Simulation summary

Formula & System & Theory & Remark & Result \\
\hline
(2×1) oxygen-covered W(110) surface (½ ML in threefold sites) & reaction Hf(NMe2)4 → Hf(NMe2)3* + NMe2* (Hf(NMe2)4 = tetrakis(dimethylamido)hafnium) at a full inhibitor layer of (dimethylamino)trimethylsilane (bound by SiMe3(NMe2) → SiC3H9* + C2H6N*; 1.2 per nm²), lateral cell area: 1.70 nm² & optB88-vdW//r²SCAN+rVV10 & not checked against measurements & E(adsorbed products) − E(separated reactants) -0.55 eV \\
Cu(111) (clean surface) & triethylaluminium adsorbed on a full inhibitor layer of butanethiol (bound by BuSH → C4H9S* + ½ H2; 6.1 per nm²), lateral cell area: 1.48 nm² & r²SCAN+rVV10 & - & minimum Al(molecule)–H(inhibitor) distance 2.32 Å; height of the precursor Al atom above the topmost heavy atom of the undisturbed layer 3.1 Å; net molecular charge in the adsorbed state (Bader partitioning) 0.00 e \\
a-HfO2 with a surface OH coverage of 6.7 per nm² & tetrakis(ethylmethylamido)hafnium adsorbed on a full inhibitor layer of ethanol (bound by EtOH + OH* → C2H5O* + H2O; 5.9 per nm²), cell footprint 1.19 nm², gas pressure set to 10 Pa & transition-state theory on r²SCAN+rVV10 & not checked against measurements; crowded by its periodic images; one patch of a glass that a learned potential made; with estimated vibrations & log10 θeq of the intact molecule at 250 °C, neglecting reactions -8.4 \\
bare TiN(100) slab & WOCl4 adsorbed on a full inhibitor layer of aniline (bound by aniline → C6H6N* + ½ H2; 4.5 per nm²), lateral cell area: 1.78 nm² & optB88-vdW//r²SCAN+rVV10 & not checked against measurements; the adsorbed precursor is ionized, so this holds only at about one per cell & ΔE_ads for the molecularly adsorbed state (negative = stable) -1.01 eV \\
α-cristobalite SiO2(101) with 4.9 Cl per nm² & bis(cyclopentadienyl)ruthenium adsorbed, 1.63 nm² cell & r²SCAN+rVV10 & not checked against measurements & ΔE_ads for the molecularly adsorbed state (negative = stable) -0.50 eV \\
Ru(0001) (clean surface) & reaction Ru(acac)3 → C15H20O6Ru* + H* (by C-H scission; Ru(acac)3 = tris(acetylacetonato)ruthenium) at a full inhibitor layer of bis(dimethylamino)dimethylsilane (bound by SiMe2(NMe2)2 → SiC6H17N2* + ½ H2; 1.9 per nm²), less one molecule per cell,, lateral cell area: 1.57 nm² & optB88-vdW//r²SCAN+rVV10 & not checked against measurements & E(adsorbed products) − E(separated reactants) -2.11 eV \\